| formula | case | functional | remark | result |
|---|---|---|---|---|
| cyclo[C(CH(CH₃)₂)CHCC(CH₃)(O)CHCH](ads) → cyclo[C(CH(CH₂)(CH₃))CHCC(CH₃)(O)CHCH](ads) + H(ads) on Ru(101̄5) | - | RPBE//rev-vdW-DF2 | - | reaction barrier measured from the adsorbed reactant 0.43 eV |
| N on O's site in amorphous In-Zn oxide (In:Zn = 2:1) | at an O site originally bonded to Zn at 1.96 Å, Zn at 2.04 Å, In at 2.13 Å, In at 2.20 Å | DD-PBE0 | a learned potential made the glass; not checked against measurements, and a related check on crystals missed; a single hole may be bound too weakly; one site in one model | effective Hubbard correlation energy U of the defect -0.16 eV |